Calculated properties

layered hexagonal (held flat) GaN with Li on 12.5% of the cation sites and Hf on 25% of the cation sites, stress-free, one quasi-random Ga30Hf12Li6N48 cell by r²SCAN+rVV10 => effective coordination number of N 4.0, mean bond length of N 2.024 Å
2H-WS2 [P63/mmc], C on S's site next to C on S's site, 2H polytype, at the measured lattice, charge 0, D3h symmetry, atom: the other of the defect's two C, with 1 C and 3 W as neighbours by r2SCAN => single-atom (Einstein) wavenumber (stiffest axis, with all other atoms held) 693 cm-1, single-atom (Einstein) wavenumber (middle axis, with all other atoms held) 686 cm-1, single-atom (Einstein) wavenumber (softest axis, with all other atoms held) 610 cm-1
hydrolytic cleavage of the silicon–germanium bond of the SiGe model compound SiH2(GeH3)-GeH3 by H2O in an aqueous medium, in neat water with 2 additional explicit waters, direct route without adduct formation by r²SCAN-D4/SMD//B3LYP-D4 (remark: this method missed its lab check; no saddle was found, so a constrained structure stands in for it) => Gibbs energy of the first transition state relative to the separated reactants (Si-O forms, Si-Ge breaks and H transfer, 25 °C) 125.9 kJ/mol
an O vacancy near the interface of amorphous Al2O3 on bixbyite In2O3(001), 2.5 Å into the bixbyite In2O3 from interface 2, at a site bonded to 4 In by HSE06 (remark: one site in one model; one charge is only metastable; this method missed its lab check) => transition level above valence band of bixbyite In2O3 (+2/+1) 2.74 eV, transition level below conduction band of bixbyite In2O3 (+2/+1) -0.14 eV, transition level above valence band of amorphous Al2O3 (+2/+1) 2.30 eV, transition level below conduction band of amorphous Al2O3 (+2/+1) 3.14 eV, transition level above valence band of bixbyite In2O3 (+1/0) 2.80 eV, transition level below conduction band of bixbyite In2O3 (+1/0) -0.20 eV
bare wurtzite ZnO(10-10), ordered monolayer of the carboxylic acid C3H6O2 (R-COOH → RCOO* + H*, R = ethyl, H* on a surface anion) by optB88-vdW on rev-vdW-DF2 geometries (remark: not checked against measurements; a small difference, which magnifies errors) => reaction energy per added molecule (on going from 2.98 to 3.98 per nm², negative if favourable) -1.7 eV, reaction energy per added molecule (on going from 3.98 to 4.47 per nm², negative if favourable) -1.3 eV
shorted parallel-plate capacitor made of (0001)-oriented WZ Ga0.67Sc0.33N and (111)-oriented, silicon-terminated NiSi2 electrodes, 8 cation planes thick, ordered alloy with zigzag chains of the rarer cation, fluorite-type NiSi2 strained to fit the film, abrupt single-domain model, at the interface that the polarization points toward by r²SCAN+rVV10 (remark: not checked against measurements) => areal density of contacts from the film's Ga to the electrode's Si 7.0 per nm², shortest length of contacts from the film's Ga to the electrode's Si 2.52 Å, mean length of contacts from the film's Ga to the electrode's Si 2.55 Å, areal density of contacts from the film's Sc to the electrode's Si 8.2 per nm², shortest length of contacts from the film's Sc to the electrode's Si 2.76 Å, mean length of contacts from the film's Sc to the electrode's Si 3.08 Å
(2×1)-reconstructed Ge(100) carrying one I on every dimer atom, etch step (*Ge)2(*GeI)GeI + H2O(g) → (*Ge)2GeI(OH) + *GeHI (H2O breaking the Ge-Ge dimer bond), simulation cell with a 1.28 nm² cross-section parallel to the surface by RPBE//r²SCAN+rVV10 (remark: r2SCAN+rVV10 missed its lab check on barriers) => activation barrier (from the adsorbed state) 2.55 eV, transition-state energy (relative to the separated reactants) 2.57 eV, reverse barrier 0.65 eV
monoclinic ZrO2 [P21/c], vanadium (V, which isn't a vacancy) on Zr's site, charge +2, spin 1/2, about C1 symmetry, nucleus: V with 6 O at 1.71 to 2.35 Å, part of the defect, 2.86 Å from the atom with the most spin by HSE06 (remark: transition-metal guests' couplings missed their lab check; a lower, rearranged state exists) => principal ⁵¹V hyperfine value (smallest in size) -2.07 MHz, principal ⁵¹V hyperfine value (middle in size) -4.18 MHz, principal ⁵¹V hyperfine value (largest in size) -5.62 MHz, core-polarization part of the isotropic ⁵¹V hyperfine coupling 5.23 MHz
Ti_W substitutional defect at the coincidence-site interface of tetragonal-phase WSi2(110) and N-terminated TiN(111), lowest-energy site, one solute atom per 0.71 nm², 4:9 surface unit cell match, twist angle 0.2°, TiN strain 1.2% and 0.4% by r2SCAN (remark: an idealized interface, with no sites tried inside the TiN) => shortest Ti-N distance from the solute 1.98 Å, shortest Ti-Si distance from the solute 2.56 Å, Bader charge of the Ti solute 1.64 e, Hirshfeld magnetic moment of the Ti solute 0.00 μB, Voronoi volume of the Ti solute 13.0 Å³
amorphous InGaZnO_x (In/Ga/Zn molar ratio 4/2/3), O atom (bonded to 2 In and 2 Zn; 2.64 Å from the defect) at an O vacancy (charge +2; the missing O was bonded to 2 In, 1 Ga and 1 Zn; nearest metals In at 2.1 Å, Zn at 2.3 Å, Ga at 2.5 Å, In at 2.7 Å and In at 3.4 Å) by r2SCAN (remark: not checked against measurements; a learned potential made the glass; without the cell's charged background, about 0.2 eV higher per unit of positive charge; with the core hole its sign may differ) => initial-state O 1s binding-energy shift (relative to its element's mean in the defect-free film) 0.53 eV, initial-state O 1s binding-energy shift (relative to the same atom without the defect) 0.51 eV
β-Si3N4(0001) with 6.0 OH/nm² and 6.0 NH/nm², band of the rock of CH3 bonded to N (the 3rd highest in wavenumber of 3 such; 6 modes per cell) at the reacting site after the step O-H* + Hf(NMe2)4 → O-Hf(NMe2)3* + HNMe2, cell covering 1.5 square nanometres by r²SCAN+rVV10 (remark: such values missed their lab check in r2SCAN+rVV10; the product may have lower forms) => harmonic wavenumber (intensity-weighted mean) 1080 cm-1, harmonic wavenumber with D in place of H 830 cm-1
gaseous Ge(OH)(dmap), name: (1-dimethylamino-2-propoxo)(hydroxo)germanium by binary-encounter-Bethe (BEB) theory on G0W0 levels//ωB97X-D3(BJ) (remark: not checked against measurements) => electron energy at the peak of the ionization cross section 76 eV
wurtzite aluminum nitride [P6_3mc], vanadium at the aluminum position, charge -1, spin 3/2, about C1 symmetry, nucleus: Al with 4 N at 1.83 to 1.91 Å, 3.12 Å from the atom with the most spin by DD-PBE0 on HSE06 geometries (remark: the isotropic part lacks core polarization) => isotropic ²⁷Al hyperfine coupling a 8.04 MHz, axial ²⁷Al hyperfine coupling b (A∥ = a + 2b) 0.54 MHz
SiHCl3(ads) → SiCl3(ads) + H(ads) on Si-terminated NiSi2(111), CO-precovered at 7.8 nm⁻², 1.15 nm² of surface per periodic cell by harmonic transition-state theory on optB88-vdW//rev-vdW-DF2 (remark: the same calculation in rev-vdW-DF2 missed its lab check on clean surfaces' barriers; the layer has a lower arrangement that the search missed; counts from the reactant's rearranged layer; the top may be too high, as its layer is in a higher form than the reactant's; the layer is metastable; only an estimate, as no saddle converged; may be too fast, as any rise to the separated fragments isn't counted) => log10 of the reaction probability per collision from the gas (300 °C, if the layer doesn't block it) -18.2
N on Si's site near the interface of pseudomorphic Si0.75Ge0.25 on Si(001), 0.3 Å deep on the Si side of interface 1, 4 Si bonds at the site by HSE06 (remark: one site in one model; this method missed its lab check) => isotropic Si-29 hyperfine coupling of the atom with the most spin (charge state 0) -248.4 MHz
H adsorbed as a single atom on Al3Sc(111) with Al/Sc termination and 4.3 N(CH3)2 units per nm² preadsorbed, 1.16 nm² of surface per periodic cell by r²SCAN+rVV10//rev-vdW-DF2 (remark: the same calculation in rev-vdW-DF2 missed its lab check on clean surfaces) => formation energy (against H2(g)) -0.37 eV, change in adsorption energy from the clean surface (positive if weaker) 0.14 eV
reaction Ir(acac)3* → Ir(CH3C(O)CC(CH3)O)(acac)2* + H* on Ir(211) precovered with 5.5 H per nm², 1.82 nm² cell, acac: acetylacetonate by rev-vdW-DF2 (remark: this method missed its lab check on clean surfaces' barriers) => activation barrier from the adsorbed reactant 0.98 eV, energy of the transition state less that on the clean surface, both relative to the gas 1.60 eV
interstitial O near a-SiO2 on a-InGaZnO4, model 2, host a-SiO2, depth from interface 2: 0.4 Å, bonded neighbors: 2 O at q = +2, 1 Si and 2 Zn at q = -2 by TASK (remark: one site in one model; includes a wider rearrangement of the stack; the defect moves or rebonds away from this site; not converged with the cell's size; the same calculation in HSE06 missed its lab check) => transition level above valence band of amorphous InGaZnO4 (-1/-2) 1.09 eV
zinc-blende cadmium sulfide [F-43m], Bi_S center by r2SCAN (remark: the spin is unsure) => unpaired electrons (charge +5) 0.0, unpaired electrons (charge +3) 0.0, unpaired electrons (charge +1) 2, unpaired electrons (charge 0) 1, unpaired electrons (charge -1) 0.0, local moment on the Bi atom (charge +1, in its PAW sphere) 0.89 μB
non-crystalline Al2O3 carrying 7.2 OH per nm² of surface, O atom (bonded to C and Si) of intact adsorbed SiPh(OMe)3, adsorbed at an areal density of 0.45/nm² by r²SCAN ΔSCF on r²SCAN+rVV10 geometries (remark: its lab check passed, but had no case like this; one small patch, and a learned potential made the glass; the surface is metastable, as it has a lower form) => core-level O 1s binding energy (from the vacuum level of the adsorbate-free surface, calibrated to one measured line) 537.98 eV, core-level O 1s binding-energy shift (relative to the substrate's own line) 1.94 eV, initial-state part of the O 1s shift (relative to the substrate's own line) 1.25 eV, final-state (screening) part of the O 1s shift (relative to the substrate's own line) 0.69 eV
F occupying the oxygen site in amorphous 10:1:1 In-Ga-Zn oxide by HSE06 (remark: a learned potential made the glass; not checked against measurements; a lower hop is often missed; one hop doesn't show how mobile it is; the sites that gave a value needn't be typical) => standard deviation over sites of the lowest single-hop barrier (charge +1, F moves to another place) 0.48 eV
trimethylsilylated α-cristobalite SiO2(101) (2.4 OSiMe3/nm², 2.4 OH/nm²), surface O atom (bonded to H and Si, and to Si of the adsorbate; 3.2 Å below the adsorbate-free surface's top heavy atom) beside intact adsorbed SiF2, adsorbed at an areal density of 0.61/nm² by PBEsol ΔSCF on r²SCAN+rVV10 geometries (remark: its lab check passed, but had no case like this; one of several forms of this termination; at best metastable, as a reacted form is lower) => core-level O 1s binding energy (from the vacuum level of the adsorbate-free surface, calibrated to one measured line) 538.83 eV, core-level O 1s binding-energy shift (relative to the substrate's own line) 1.61 eV
vapor-phase ligand metathesis of Si(CH3)(OCH3)3 with Al(CH3)3 giving Si(CH3)2(OCH3)2 and Al(CH3O)(CH3)2 by transition-state theory with Eckart tunneling on PBE0-D3(BJ)//ωB97X-D3(BJ) (remark: not checked against measurements) => log10 of the rate constant in cm³ molecule⁻¹ s⁻¹ (100 °C, high-pressure limit) -21.4, log10 of the rate constant in cm³ molecule⁻¹ s⁻¹ (200 °C, high-pressure limit) -20.4, log10 of the rate constant in cm³ molecule⁻¹ s⁻¹ (300 °C, high-pressure limit) -19.7, log10 of the rate constant in cm³ molecule⁻¹ s⁻¹ (400 °C, high-pressure limit) -19.1
amorphous In-Ga-Zn oxide (In:Ga:Zn = 5:1:3), O atom (bonded to 2 In and 2 Zn at 1.93 to 2.30 Å), defect-free, quenched sample 6 by r2SCAN (remark: such values missed their lab check; a learned potential made the glass) => quadrupole coupling C_Q of ¹⁷O 2.65 MHz, field-gradient asymmetry η 0.40